HfGe (space group Pnma), (110) slab | r2SCAN meta-GGA | work function Φ: 3.74 eV
BaIrAs2 (space group Cmcm), (001) slab | r²SCAN+rVV10 | work function Φ: 3.41 eV
Y5SnTe5 (space group C2/m), (101) slab | r²SCAN+rVV10 | work function Φ: 3.65 eV
Ta8Zn (space group I4/mmm), (210) surface | r2SCAN meta-GGA | work function Φ: 4.00 eV
Nb2CuSi2 (space group P4/mbm), (201) slab | r2SCAN meta-GGA | work function Φ: 4.60 eV
SrY2Se3 (space group P-3m1), (10-11) surface | r2SCAN meta-GGA | work function Φ: 2.98 eV
Ag6Au3Cd2 (space group P-1), (02-1) slab | r2SCAN meta-GGA | work function Φ: 4.54 eV
Sc2MgIr3 (space group Cmmm), (131) slab | r2SCAN meta-GGA | work function Φ: 4.28 eV
hexagonal niobium disilicide, (10-11) slab | r2SCAN meta-GGA | work function Φ: 4.68 eV [measured: NbSi2 (P6222): work function 4.19 eV (298 K)]
alpha-titanium (space group P6_3/mmc), (20-23) slab | r²SCAN+rVV10 | work function Φ: 3.80 eV [measured: Ti (P63/mmc): work function 4.33 eV (clean surface in vacuum)]
CoGa3 (space group P4_2/mnm), (111) slab, ISPIN = 1 | r2SCAN meta-GGA | work function Φ: 4.30 eV
Li4LaPd2 (space group P4_2/mnm), (211) slab | r2SCAN meta-GGA | work function Φ: 2.96 eV
Th2In (space group I4/mcm), (111) slab | r²SCAN+rVV10 | work function Φ: 3.54 eV
ZrPd3 (space group Pm-3m), (211) slab | r2SCAN meta-GGA | work function Φ: 4.38 eV
NaPt2Ga4 (space group Pnma), (101) slab | r2SCAN meta-GGA | work function Φ: 3.46 eV
Ho2Pd2Pb (space group P4/mbm), (211) slab | r2SCAN meta-GGA | work function Φ: 3.63 eV
La5RuPb2 (space group Pbam), (100) slab | r²SCAN+rVV10 | work function Φ: 2.59 eV
BiGa2Te3 (space group Immm), (001) slab | RPBE | work function Φ: 4.55 eV
monoclinic Cu6Sn5, (112) slab | r2SCAN meta-GGA | work function Φ: 4.42 eV
Ti5CuSb3 (space group P6_3/mcm), (11-22) slab | r²SCAN+rVV10 | work function Φ: 4.03 eV
A15 Mo3Al (space group Pm-3n), (100) surface | r2SCAN meta-GGA | work function Φ: 4.28 eV
Ir2Ga5 (space group C2/c), (110) slab | r2SCAN meta-GGA | work function Φ: 4.51 eV
SrMg4Ag (space group Cmcm), (021) slab | r2SCAN meta-GGA | work function Φ: 2.89 eV
Cu4Zn3Ga2 (space group R-3m), (11-20) slab | r2SCAN meta-GGA | work function Φ: 4.72 eV